First-principles data

Q: What does r2SCAN+U+rVV10 shifted to the HSE06 gap give for RbSnVBr₆ [P312]?
A: The computed blueshift of the absorption onset from the bandgap is 0.02 eV, the direct absorption edge (α = 10 μm⁻¹) is 1.22 eV, the absorption coefficient at 589 nm from direct transitions is 0.00 per μm and the ideal PCE at 0.5 μm absorber thickness (direct transitions only) is 15.8 %.

Task: estimate the r2SCAN meta-GGA result for CoNi₄Ru [C2/m].
Answer: elastic modulus c46 1.0 GPa

Q: What does r2SCAN meta-GGA give for SrAu₂Al [Pnma]?
A: The average partial charge on strontium by Bader partitioning is 1.42 e, the average partial charge on gold by Bader partitioning is -1.47 e and the average partial charge on aluminum by Bader partitioning is 1.52 e.

Q: What does r2SCAN meta-GGA give for Nb₁₄RuPt [Cmmm]?
A: The cell volume per atom is 17.5 Å³ per atom.

Task: estimate the r2SCAN meta-GGA result for CuAu [Pmma].
Answer: Im ε_inter at ħω = 3 eV 7.7 and Im ε_inter at ħω = 5 eV 4.8

Task: estimate the r2SCAN meta-GGA result for Ca₂YAgS₄ [P2/m].
Answer: incompressibility 68 GPa

Q: What does r2SCAN shifted to the HSE06 gap give for BaWO₃(SeO₃) [P2₁/c]?
A: The long-wavelength refractive index is 1.97, the high-frequency dielectric constant ε_∞ is 3.87, the index of refraction at 589 nm is 2.01, the birefringence in the long-wavelength limit is 0.162, the birefringence at 589 nm is 0.178 and the constringence is 33.

Task: estimate the r2SCAN meta-GGA result for DyRh₂B₂C [I4/mmm].
Answer: plasma frequency 4.67 eV, rms electron group velocity at E_F 5.47 ×10⁵ m/s, λ × ρ_0 13.6 ×10⁻¹⁶ Ω m², lowest plasma frequency ω_p 4.36 eV, max. plasma freq. 4.81 eV and product of resistivity and electron mean free path along the most favourable axis 12.9 ×10⁻¹⁶ Ω m²

Q: What does r2SCAN+rVV10 give for RbAgZrTe2S [P21/m]?
A: The EFG V_zz (Zr) is -3.80 ×10²¹ V/m², the (V_xx − V_yy)/V_zz at the Zr site is 0.93, the unsigned quadrupole coupling constant (QCC) of Zr is 16.2 MHz, the frequency of the uppermost Zr NQR line is 4.32 MHz, the EFG V_zz (S) is -1.96 ×10²¹ V/m² and the (V_xx − V_yy)/V_zz at the S site is 0.10.

Q: What does r2SCAN meta-GGA give for Ba₄RhIn [C2/c] (remark: elastically unstable)?
A: The crystal density is 5.30 g/cm^3.

Q: What does r2SCAN+rVV10 give for RbPtP [P6̄m2]?
A: The N(E_F) is 0.78 per eV per atom.

Task: estimate the r2SCAN+rVV10 result for C20H16CoN6O10 [P-1].
Answer: mean atomic spin moment of cobalt including its induced spin density 3 μ_B